DFT results

| Compound | Space group | Case | Theory | Remark | Result |
|---|---|---|---|---|---|
| Al1 C3 Ti2 W2 | P6_3mc, No. 186 | B_C center (site 1 of 3), 4.17% B | r²SCAN+SOC | - | D(E) averaged from about 0.4 eV below to about 0.4 eV above E_F 0.268 states/eV per atom |
| La2GaSi5 | Amm2 | - | HSE12s | - | D(E) averaged from about 0.4 eV below to about 0.4 eV above E_F 0.343 states/eV per atom |
| Mg3 Ni4 Sc1 | P4/mmm, No. 123 | V_Ni^0 center (next to 8 Mg and 6 Ni), 32-atom cell | DFT-r2SCAN | doubtful: the average over energy may be far from the value at the Fermi level itself, and can even change the other way | D(E) averaged from about 0.4 eV below to about 0.4 eV above E_F 0.522 states/eV per atom |
| Fe2 Ni1 Pt1 | I4/mmm, No. 139 | V_Fe^0 center, 32-atom cell | HISS | - | D(E) averaged from about 0.4 eV below to about 0.4 eV above E_F 0.282 states/eV per atom; degree of spin polarisation around E_F -40.29 %; maximum atom-resolved spin moment 3.560 Bohr magnetons |